DFT results

## gaseous MoO2Cl(OtBu)⁺, doublet, cation of: (tert-butoxo)chlorodioxomolybdenum
ωB97X-D3(BJ) results
Hirshfeld charge on the Mo atom: 1.00 e
Hirshfeld charge on each lone O on the central Mo: -0.26 e
Hirshfeld charge on the Cl atom: -0.07 e
Hirshfeld charge on the tert-butoxo ligand: 0.59 e
Hirshfeld spin population on the Mo atom: -0.01
Hirshfeld spin population on each lone O on the central Mo: 0.02

## gaseous MoCp(OH)2⁺, singlet, cation of: (cyclopentadienyl)dihydroxomolybdenum
ωB97X-D3(BJ) results
remark: a ground state's spin is unsure
Hirshfeld charge on the Mo atom: 0.78 e
Hirshfeld charge on the cyclopentadienyl ligand: 0.32 e
Hirshfeld charge on each hydroxo ligand: -0.05 e

## gaseous MoCl2(PMe3), name: dichloro(trimethylphosphine)molybdenum
ωB97X-D3(BJ) results
Hirshfeld charge on the Mo atom: 0.37 e
Hirshfeld charge on each Cl atom: -0.36 e
Hirshfeld charge on the trimethylphosphine ligand: 0.35 e
Hirshfeld spin population on the Mo atom: 3.49
Hirshfeld spin population on each Cl atom: 0.16
Hirshfeld spin population on the trimethylphosphine ligand: 0.18

## gaseous Mo(C6H6)(CO), name: (benzene)(carbonyl)molybdenum
ωB97X-D3(BJ) results
Hirshfeld charge on the Mo atom: 0.39 e
Hirshfeld charge on the benzene ligand: -0.21 e
Hirshfeld charge on the carbonyl ligand: -0.18 e

## gaseous MoHCl2⁻, quintet, anion of: dichlorohydridomolybdenum
ωB97X-D3(BJ) results
Hirshfeld charge on the Mo atom: 0.15 e
Hirshfeld charge on the H atom: -0.21 e
Hirshfeld charge on each Cl atom: -0.47 e
Hirshfeld spin population on the Mo atom: 3.69
Hirshfeld spin population on the H atom: 0.03
Hirshfeld spin population on each Cl atom: 0.14

## gaseous MoBr(CO)⁺, quintet, cation of: bromo(carbonyl)molybdenum
ωB97X-D3(BJ) results
Hirshfeld charge on the Mo atom: 0.81 e
Hirshfeld charge on the Br atom: -0.04 e
Hirshfeld charge on the carbonyl ligand: 0.22 e
Hirshfeld spin population on the Mo atom: 3.57
Hirshfeld spin population on the Br atom: 0.22
Hirshfeld spin population on the carbonyl ligand: 0.21

## gaseous MoCl(NH2), name: amidochloromolybdenum
ωB97X-D3(BJ) results
Hirshfeld charge on the Mo atom: 0.46 e
Hirshfeld charge on the Cl atom: -0.31 e
Hirshfeld charge on the amido ligand: -0.15 e
Hirshfeld spin population on the Mo atom: 3.80
Hirshfeld spin population on the Cl atom: 0.12
Hirshfeld spin population on the amido ligand: 0.08

## gaseous Mo(iPrCp)2H⁻, singlet, anion of: hydridobis(isopropylcyclopentadienyl)molybdenum
ωB97X-D3(BJ) results
Hirshfeld charge on the Mo atom: 0.28 e
least positive Hirshfeld charge on one isopropylcyclopentadienyl ligand: -0.58 e
most positive Hirshfeld charge on one isopropylcyclopentadienyl ligand: -0.56 e
Hirshfeld charge on the lone H on the central Mo: -0.14 e